First-principles data

the gas-phase reaction WCp2H2 → WCpH2 + Cp
functional: PBE0-D3(BJ)
d<sub>min</sub>(W-C) to the leaving ligand in the reactant: 2.216 Å
longest W-C bond length to the leaving ligand in the reactant: 2.330 Å
total Wiberg-Mayer bond order to the dissociating ligand: 1.82
QTAIM charge of the leaving ligand in the reactant: -0.46 e
vertical electronic dissociation energy (unrelaxed fragments): 676 kJ/mol